{"compound": "Cd6 Hg2 Mg1 Te10 Zn1", "space_group": "Pm", "system": "(001) biaxial strain, ε∥ = +2%, ε⊥ = 0", "method": "DFT (PBE)", "ΔE vs. the undeformed cell [meV atom⁻¹]": 6.476, "average in-plane normal stress (+ tensile, − compressive) [GPa]": 1.514}
{"compound": "In2 S6 Zn3", "space_group": "P3m1", "system": "ε_biax = +2.4% in the (0001) plane", "method": "PBE+D3", "ΔE vs. the undeformed cell [meV atom⁻¹]": 8.284, "average in-plane normal stress (+ tensile, − compressive) [GPa]": 2.373}
{"compound": "ordered In0.5Al0.5Sb", "space_group": "R3m", "system": "sheared by +6.75% between the [1-100] and [0001] axes", "method": "DFT (PBEsol)", "ΔE vs. the undeformed cell [meV atom⁻¹]": 9.453, "stress in shear [GPa]": 1.389}
{"compound": "Al1 Ga1 N1 P1", "space_group": "Pmm2", "system": "(001) biaxial strain, ε∥ = +2%, ε⊥ = 0", "method": "SevenNet-l3i5 (machine-learned potential)", "ΔE vs. the undeformed cell [meV atom⁻¹]": 7.261, "average in-plane normal stress (+ tensile, − compressive) [GPa]": 3.728}
{"compound": "Hf1 N3 Nb1 Zr1", "space_group": "P3m1", "system": "ε_biax = +1.5% in the (0001) plane", "method": "PET-OMat-S (machine-learned potential)", "ΔE vs. the undeformed cell [meV atom⁻¹]": 5.741, "average in-plane normal stress (+ tensile, − compressive) [GPa]": 5.354}
{"compound": "B2 Fe1 Ni1", "space_group": "Pmn21", "system": "ε_biax = +1.2% in the (001) plane", "method": "PET-MAD-S 1.6 (machine-learned potential)", "ΔE vs. the undeformed cell [meV atom⁻¹]": 3.168, "average in-plane normal stress (+ tensile, − compressive) [GPa]": 5.446}
{"compound": "Sc4N3F3", "space_group": "C2", "system": "+2% uniaxial strain along [100], other dimensions held", "method": "PET-MAD-S 1.6 (machine-learned potential)", "ΔE vs. the undeformed cell [meV atom⁻¹]": 3.342, "uniaxial normal stress (compression negative) [GPa]": 4.101}
{"compound": "GaAlO3", "space_group": "Cm", "system": "-0.8% uniaxial strain along [001]", "method": "DFT (PBEsol)", "ΔE vs. the undeformed cell [meV atom⁻¹]": 0.503, "uniaxial normal stress (compression negative) [GPa]": -1.967}
{"compound": "Hg2SeTe", "space_group": "P-4m2", "system": "-1.5% uniaxial strain along [001]", "method": "MACE-MPA-0 (machine-learned potential)", "ΔE vs. the undeformed cell [meV atom⁻¹]": 0.469, "uniaxial normal stress (compression negative) [GPa]": -0.286}
{"compound": "ordered In0.75Ga0.25Te", "space_group": "I422", "system": "ε_biax = +1.5% in the (001) plane", "method": "vdW-DF", "ΔE vs. the undeformed cell [meV atom⁻¹]": 2.118, "average in-plane normal stress (+ tensile, − compressive) [GPa]": 0.473}
{"compound": "calcite-type gallium borate", "system": "ε_biax = +3% in the (0001) plane", "method": "DFT (PBEsol)", "remark": "doubtful", "ΔE vs. the undeformed cell [meV atom⁻¹]": 22.33}
{"compound": "Ag1 As1 Ca1", "space_group": "P-62m", "system": "ε_biax = +0.8% in the (0001) plane", "method": "PET-MAD-S 1.6 (machine-learned potential)", "ΔE vs. the undeformed cell [meV atom⁻¹]": 1.042, "average in-plane normal stress (+ tensile, − compressive) [GPa]": 0.961}
{"compound": "Pt1 S1 Se1", "system": "nanosheet, under an in-plane biaxial strain of +0.8%", "method": "SevenNet-0 (machine-learned potential)", "ΔE vs. the undeformed cell [meV atom⁻¹]": 0.715, "average in-plane stress (tensile positive) [N/m]": 0.374}
{"compound": "Cu1 Ni1 V1", "space_group": "Imm2", "system": "+1.5% strain applied along the [001] axis", "method": "vdW-DF-cx", "remark": "doubtful: it includes the strain energy of another functional's geometry", "ΔE vs. the undeformed cell [meV atom⁻¹]": 1.885}
{"compound": "Al1 Se2 Ta1 Te2", "system": "nanosheet, ε = +3% along the shortest lattice translation, zero transverse strain", "method": "SevenNet-l3i5 (machine-learned potential)", "remark": "doubtful: it relaxed to a cell whose proportions differ from the given one's by over 8%", "ΔE vs. the undeformed cell [meV atom⁻¹]": 3.962, "in-plane uniaxial stress (+ tensile, − compressive) [N/m]": 1.004}
{"compound": "tetragonal germanium dioxide", "system": "-0.75% strain applied along the [110] axis", "method": "rigid-ion Morse (force field)", "ΔE vs. the undeformed cell [meV atom⁻¹]": 0.748, "uniaxial normal stress (compression negative) [GPa]": -3.419}
{"compound": "α-stannous pyrophosphate", "space_group": "P21/c", "system": "ε_biax = -1% in the (001) plane", "method": "DFT-LDA", "ΔE vs. the undeformed cell [meV atom⁻¹]": 0.890, "average in-plane normal stress (+ tensile, − compressive) [GPa]": -1.018}
{"compound": "Bi1 Fe1 Te2 Zr2", "space_group": "P-4m2", "system": "ε_biax = -1.5% in the (001) plane", "method": "MACE-MPA-0 (machine-learned potential)", "ΔE vs. the undeformed cell [meV atom⁻¹]": 4.522, "average in-plane normal stress (+ tensile, − compressive) [GPa]": -2.170}
{"compound": "Al1 Ga2 In1 O6", "space_group": "R3", "system": "ε_biax = -1.5% in the (0001) plane", "method": "MACE-MPA-0 (machine-learned potential)", "ΔE vs. the undeformed cell [meV atom⁻¹]": 6.005, "average in-plane normal stress (+ tensile, − compressive) [GPa]": -6.295}
{"compound": "AuCuSn8", "space_group": "C222", "system": "-0.8% uniaxial strain along [010]", "method": "SevenNet-0 (machine-learned potential)", "ΔE vs. the undeformed cell [meV atom⁻¹]": 0.146, "uniaxial normal stress (compression negative) [GPa]": -0.215}
{"compound": "Al1 As3 Ga2", "space_group": "P3m1", "system": "ε_biax = -2.4% in the (10-10) plane", "method": "PET-OMAD-S (machine-learned potential)", "ΔE vs. the undeformed cell [meV atom⁻¹]": 11.13, "average in-plane normal stress (+ tensile, − compressive) [GPa]": -3.322}
{"compound": "ordered W0.5Mo0.5Se2", "system": "nanosheet, -0.75% in-plane uniaxial strain perpendicular to the shortest lattice vector", "method": "Stillinger-Weber (force field)", "ΔE vs. the undeformed cell [meV atom⁻¹]": 0.627, "in-plane uniaxial stress (+ tensile, − compressive) [N/m]": -0.861}
{"compound": "double perovskite Cs2AgAsCl6", "system": "+2.4% strain along the [001] axis, no transverse cell relaxation", "method": "DFT (PBEsol)", "ΔE vs. the undeformed cell [meV atom⁻¹]": 2.700, "uniaxial normal stress (compression negative) [GPa]": 1.228}
{"compound": "Ge1 Si5 W3", "space_group": "Imm2", "system": "ε_biax = -0.8% in the (001) plane", "method": "DFT (PBE)", "ΔE vs. the undeformed cell [meV atom⁻¹]": 2.899, "average in-plane normal stress (+ tensile, − compressive) [GPa]": -4.020}